BeZn8Te9 (Cm) (close pair) was studied in HSE06 hybrid DFT, where its calculated widest DOS gap near the Fermi level E_F equals 2.399 eV, its calculated electronic gap between occupied and empty levels equals 2.399 eV and its energy change ΔE on forming the pair from isolated defects equals -0.005 eV. delafossite CuInO2 (R-3m) was studied in GW (G₀W₀@r2SCAN), where its calculated widest DOS gap near the Fermi level E_F equals 1.610 eV and its calculated electronic gap between occupied and empty levels equals 1.610 eV. Within HSE06 hybrid DFT, Fe substituting for P in Ag3PSe4 (Pmn21) (1 in 4) is found to have a calculated widest DOS gap near the Fermi level E_F of 1.152 eV, a calculated electronic gap between occupied and empty levels of 0.000 eV, a net spin magnetisation per cell of 3 Bohr magnetons and a maximum atom-resolved spin moment of 3.473 Bohr magnetons. Ge-site Bi in SrBaGeSe₄ (P2₁/m) (substitution level 1/4) was studied in DD-RSH-CAM, where its calculated widest DOS gap near the Fermi level E_F equals 1.179 eV, its calculated electronic gap between occupied and empty levels equals 1.079 eV, its net spin magnetisation per cell equals 1 Bohr magnetons and its maximum atom-resolved spin moment equals 0.227 Bohr magnetons. InZn₃ScO₆ (R3m) was studied in DD-RSH-CAM, where its calculated widest DOS gap near the Fermi level E_F equals 4.496 eV and its calculated electronic gap between occupied and empty levels equals 4.496 eV. Neutral interstitial Li in SnSiO₃ (R-3) (30-atom supercell) was studied in DFT (PBEsol), where its calculated widest DOS gap near the Fermi level E_F equals 1.478 eV and its calculated electronic gap between occupied and empty levels equals 0.000 eV. Within HSE06 hybrid DFT, O-site Ge in Ag₃NO₃Se (R3c) (substitution level 1/12) is found to have a calculated widest DOS gap near the Fermi level E_F of 1.362 eV and a calculated electronic gap between occupied and empty levels of 1.362 eV. Zn₆CdO₇ (Imm2) was studied in r2SCAN meta-GGA, where its calculated widest DOS gap near the Fermi level E_F equals 0.852 eV and its calculated electronic gap between occupied and empty levels equals 0.852 eV.